Calculated properties

Q: What does r2SCAN+rVV10 give for amorphous Si<sub>33.8</sub>Mg<sub>3.8</sub>O<sub>44.3</sub>N<sub>18.1</sub> (remark: a learned potential made the glass)?
A: The density ρ is 2.604 g/cm³, the Young's modulus is 111 GPa, the average cation CN is 4.06, the mean bond distance is 1.716 Å and the ΔE<sub>form</sub> is -2.32 eV atom⁻¹.

Q: What does DFT-r2SCAN give for amorphous NiN (atomic ratio Ni:N = 83:17) (remark: a learned potential made the glass)?
A: The density ρ is 8.199 g/cm³, the mean coordination number (MCN) is 11.1, the mean bond distance is 2.428 Å and the ΔE<sub>form</sub> is 0.161 eV atom⁻¹.

Q: What does r2SCAN+rVV10 give for amorphous Al<sub>20.4</sub>Sc<sub>14</sub>Lu<sub>5.6</sub>O<sub>60</sub> (remark: a learned potential made the glass)?
A: The density ρ is 4.357 g/cm³, the Young's modulus is 133 GPa, the average cation CN is 5.17, the mean bond distance is 1.996 Å and the ΔE<sub>form</sub> is -3.49 eV atom⁻¹.

Q: What does DFT-r2SCAN give for amorphous NiMoB (atomic ratio Ni:Mo:B = 50:17:33) (remark: a learned potential made the glass)?
A: The density ρ is 8.290 g/cm³, the mean coordination number (MCN) is 11.7, the mean bond distance is 2.387 Å and the ΔE<sub>form</sub> is -0.127 eV atom⁻¹.

Task: estimate the r2SCAN+rVV10 result for amorphous GeTeS (atomic ratio Ge:Te:S = 50:45:5) (remark: a learned potential made the glass).
Answer: density ρ 5.341 g/cm³, Young's modulus 30.7 GPa, mean coordination number (MCN) 2.96, mean bond distance 2.665 Å and ΔE<sub>form</sub> 0.0486 eV atom⁻¹

Task: estimate the DFT-r2SCAN result for amorphous ZrB (atomic ratio Zr:B = 65:35) (remark: a learned potential made the glass).
Answer: density ρ 6.127 g/cm³, mean coordination number (MCN) 11.3, mean bond distance 2.872 Å and ΔE<sub>form</sub> -0.278 eV atom⁻¹

Q: What does r2SCAN+rVV10 give for amorphous 43.4SiO2–42.3MgO–14.3Al2O3 (mol%) (remark: a learned potential made the glass)?
A: The density ρ is 2.788 g/cm³, the Young's modulus is 99.4 GPa, the average cation CN is 4.39, the mean bond distance is 1.832 Å and the ΔE<sub>form</sub> is -3.04 eV atom⁻¹.

Task: estimate the DFT-r2SCAN result for amorphous Co46Fe24B18Ta12 alloy (remark: a learned potential made the glass).
Answer: density ρ 9.759 g/cm³, mean coordination number (MCN) 12.1, mean bond distance 2.488 Å and ΔE<sub>form</sub> -0.00758 eV atom⁻¹

Q: What does r2SCAN+rVV10 give for amorphous Ti<sub>17.5</sub>La<sub>10.5</sub>Hf<sub>7</sub>O<sub>64.9</sub> (remark: a learned potential made the glass)?
A: The density ρ is 5.940 g/cm³, the Young's modulus is 111 GPa, the average cation CN is 6.44, the mean bond distance is 2.185 Å and the ΔE<sub>form</sub> is -3.59 eV atom⁻¹.

Q: What does DFT-r2SCAN give for amorphous Fe57B26Al17 (remark: a learned potential made the glass)?
A: The density ρ is 6.195 g/cm³, the mean coordination number (MCN) is 11.8, the mean bond distance is 2.453 Å and the ΔE<sub>form</sub> is -0.0515 eV atom⁻¹.

Q: What does DFT-r2SCAN give for amorphous MoTiWB (atomic ratio Mo:Ti:W:B = 45:10:5:40) (remark: a learned potential made the glass)?
A: The density ρ is 8.487 g/cm³, the mean coordination number (MCN) is 11.3, the mean bond distance is 2.574 Å and the ΔE<sub>form</sub> is -0.167 eV atom⁻¹.

Task: estimate the r2SCAN+rVV10 result for amorphous As5Te74Se21 (remark: a learned potential made the glass).
Answer: density ρ 5.494 g/cm³, Young's modulus 18.5 GPa, mean coordination number (MCN) 2.30, mean bond distance 2.736 Å and ΔE<sub>form</sub> 0.105 eV atom⁻¹

Task: estimate the r2SCAN+rVV10 result for amorphous Al19Te81 oxide (remark: a learned potential made the glass).
Answer: density ρ 5.199 g/cm³, Young's modulus 50.2 GPa, average cation CN 4.06, mean bond distance 1.918 Å and ΔE<sub>form</sub> -1.43 eV atom⁻¹

Q: What does r2SCAN+rVV10 give for amorphous Si86Al14 oxynitride with 60% N (remark: a learned potential made the glass)?
A: The density ρ is 2.784 g/cm³, the Young's modulus is 176 GPa, the average cation CN is 4.00, the mean bond distance is 1.724 Å and the ΔE<sub>form</sub> is -1.75 eV atom⁻¹.

Task: estimate the r2SCAN+rVV10 result for amorphous Si<sub>29.1</sub>Al<sub>5.1</sub>O<sub>65.8</sub> (remark: a learned potential made the glass).
Answer: density ρ 2.341 g/cm³, Young's modulus 73.5 GPa, average cation CN 4.02, mean bond distance 1.636 Å and ΔE<sub>form</sub> -2.98 eV atom⁻¹

Task: estimate the r2SCAN+rVV10 result for amorphous SiTe<sub>5</sub>S<sub>4</sub> (remark: a learned potential made the glass).
Answer: density ρ 4.196 g/cm³, Young's modulus 16.9 GPa, mean coordination number (MCN) 2.32, mean bond distance 2.466 Å and ΔE<sub>form</sub> -0.100 eV atom⁻¹

Task: estimate the a learned potential result for amorphous Ge40As18S42.
Answer: density ρ 3.702 g/cm³, total atomic number density 39.81 atoms/nm³ and average CN 2.946

Q: What does r2SCAN+rVV10 give for amorphous Si<sub>31.9</sub>Mg<sub>8.5</sub>O<sub>34</sub>N<sub>25.6</sub> (remark: a learned potential made the glass)?
A: The density ρ is 2.854 g/cm³, the Young's modulus is 148 GPa, the average cation CN is 4.13, the mean bond distance is 1.779 Å and the ΔE<sub>form</sub> is -2.10 eV atom⁻¹.

Q: What does r2SCAN+rVV10 give for amorphous AsSe<sub>9</sub> (remark: a learned potential made the glass)?
A: The density ρ is 4.225 g/cm³, the Young's modulus is 12.4 GPa, the mean coordination number (MCN) is 2.10, the mean bond distance is 2.377 Å and the ΔE<sub>form</sub> is 0.0618 eV atom⁻¹.

Q: What does r2SCAN+rVV10 give for amorphous InGeSbSe (atomic ratio In:Ge:Sb:Se = 20:20:15:45) (remark: a learned potential made the glass)?
A: The density ρ is 5.447 g/cm³, the Young's modulus is 32.3 GPa, the mean coordination number (MCN) is 3.35, the mean bond distance is 2.665 Å and the ΔE<sub>form</sub> is -0.261 eV atom⁻¹.

Q: What does DFT-r2SCAN give for amorphous Co73B15Al12 (remark: a learned potential made the glass)?
A: The density ρ is 7.644 g/cm³, the mean coordination number (MCN) is 12.2, the mean bond distance is 2.454 Å and the ΔE<sub>form</sub> is -0.0220 eV atom⁻¹.

Q: What does DFT-r2SCAN give for amorphous Co87B13 (remark: a learned potential made the glass)?
A: The density ρ is 8.586 g/cm³, the mean coordination number (MCN) is 12.4, the mean bond distance is 2.438 Å and the ΔE<sub>form</sub> is 0.0663 eV atom⁻¹.

Q: What does a learned potential give for amorphous GeAsS (atomic ratio Ge:As:S = 19:31:50)?
A: The density ρ is 3.175 g/cm³, the total atomic number density is 36.04 atoms/nm³ and the average CN is 2.691.

Task: estimate the r2SCAN+rVV10 result for amorphous Hf<sub>30</sub>Lu<sub>6.4</sub>Al<sub>3.6</sub>O<sub>30</sub>N<sub>30</sub> (remark: a learned potential made the glass).
Answer: density ρ 9.563 g/cm³, Young's modulus 160 GPa, average cation CN 5.66, mean bond distance 2.133 Å and ΔE<sub>form</sub> -2.67 eV atom⁻¹

Task: estimate the DFT-r2SCAN result for amorphous FeCoB (atomic ratio Fe:Co:B = 50:36:14) (remark: a learned potential made the glass).
Answer: density ρ 7.869 g/cm³, mean coordination number (MCN) 12.5, mean bond distance 2.488 Å and ΔE<sub>form</sub> 0.0346 eV atom⁻¹

Task: estimate the r2SCAN+rVV10 result for amorphous Si<sub>20</sub>Al<sub>11.2</sub>Y<sub>7.3</sub>O<sub>49.2</sub>N<sub>12.3</sub> (remark: a learned potential made the glass).
Answer: density ρ 3.354 g/cm³, Young's modulus 126 GPa, average cation CN 4.59, mean bond distance 1.893 Å and ΔE<sub>form</sub> -2.78 eV atom⁻¹

Task: estimate the DFT-r2SCAN result for amorphous ZrMoB (atomic ratio Zr:Mo:B = 53:22:25) (remark: a learned potential made the glass).
Answer: density ρ 6.944 g/cm³, mean coordination number (MCN) 11.6, mean bond distance 2.899 Å and ΔE<sub>form</sub> -0.118 eV atom⁻¹

Task: estimate the r2SCAN+rVV10 result for amorphous Ge50S31Te19 (remark: a learned potential made the glass).
Answer: density ρ 4.496 g/cm³, Young's modulus 32.0 GPa, mean coordination number (MCN) 2.99, mean bond distance 2.503 Å and ΔE<sub>form</sub> -0.0724 eV atom⁻¹

Q: What does r2SCAN+rVV10 give for amorphous Si<sub>20.5</sub>Al<sub>17.5</sub>O<sub>51.5</sub>N<sub>10.5</sub> (remark: a learned potential made the glass)?
A: The density ρ is 2.776 g/cm³, the Young's modulus is 124 GPa, the average cation CN is 4.18, the mean bond distance is 1.734 Å and the ΔE<sub>form</sub> is -2.68 eV atom⁻¹.

Task: estimate the r2SCAN+rVV10 result for amorphous La<sub>23.5</sub>Ti<sub>13.8</sub>O<sub>62.8</sub> (remark: a learned potential made the glass).
Answer: density ρ 5.533 g/cm³, Young's modulus 87.0 GPa, average cation CN 6.36, mean bond distance 2.317 Å and ΔE<sub>form</sub> -3.63 eV atom⁻¹

Task: estimate the r2SCAN+rVV10 result for amorphous Hf68Sc22Al10 oxide (remark: a learned potential made the glass).
Answer: density ρ 7.883 g/cm³, Young's modulus 154 GPa, average cation CN 6.17, mean bond distance 2.086 Å and ΔE<sub>form</sub> -3.70 eV atom⁻¹

Task: estimate the r2SCAN+rVV10 result for amorphous Zr<sub>28.5</sub>La<sub>5.8</sub>O<sub>65.7</sub> (remark: a learned potential made the glass).
Answer: density ρ 5.643 g/cm³, Young's modulus 114 GPa, average cation CN 6.57, mean bond distance 2.201 Å and ΔE<sub>form</sub> -3.69 eV atom⁻¹